Simulation summary

With HSE06, we obtain for O6Pb2Si (C2/c) a calculated least direct gap of 1.54 eV and a calculated band gap with spin-orbit coupling of 1.36 eV.
With HSE06, we obtain for Sb3Se6Tb (P21/m) (remark: 4f levels left out) a calculated least direct gap of 1.07 eV.
With HSE06, we obtain for LiInSiO4 (Pnma) a calculated least direct gap of 5.10 eV.
With r2SCAN, we obtain for CuS2Tm (Pnma) (remark: 4f levels left out) a calculated least direct gap of 2.02 eV.
With r2SCAN, we obtain for NaYZnWO6 (P21) a calculated least direct gap of 3.72 eV.
With HSE06, we obtain for Al2Mg2SSe4 (P-3m1) a calculated least direct gap of 2.40 eV.
Calculations on Ba3Ti3O6(BO3)2 (P-62m) with HSE06 yield a calculated least direct gap of 4.15 eV.
Calculations on MgO3V (Cmcm) with HSE06 yield a calculated least direct gap of 4.24 eV.
Calculations on Mn2S6Ti (P-3m1) with HSE06 yield a calculated least direct gap of 0.98 eV.
Calculations on O9Sr2V3 (Cc) with HSE06 yield a calculated least direct gap of 3.15 eV and a calculated band gap with spin-orbit coupling of 3.13 eV.
With HSE06, we obtain for Pt3S8Ta2 (Pbam) a calculated least direct gap of 1.31 eV and a calculated band gap with spin-orbit coupling of 1.06 eV.
With HSE06, we obtain for Sr2HfS4 (Pbca) a calculated least direct gap of 2.41 eV and a calculated band gap with spin-orbit coupling of 2.36 eV.
With HSE06, we obtain for CdMg2Se2Te (Cc) a calculated least direct gap of 2.65 eV and a calculated band gap with spin-orbit coupling of 2.47 eV.
With HSE06, we obtain for AlSe (P63/mmc) a calculated least direct gap of 2.91 eV.
Calculations on chalcopyrite As2GeMg with HSE06 yield a calculated least direct gap of 1.57 eV and a calculated band gap with spin-orbit coupling of 1.51 eV.
Calculations on CuSbSe (Pnma) with r2SCANh yield a calculated least direct gap of 0.57 eV, a density of 5.91 g/cm³ and an energy above competing phases of -19 meV/atom.